Computed values

According to HISS, Ti replacing Hf (Ti_Hf) in hafnium oxide in Pca21 (spin state with total moment 2 μB for defect charge +2 and 1 μB for defect charge +1) (remark: the same atoms are lower as another defect) has a mass-weighted displacement ΔQ between charge states +2 and +1 of 3.63 amu^½ Å and a peak atomic displacement for the +2/+1 charge-state pair of 0.21 Å.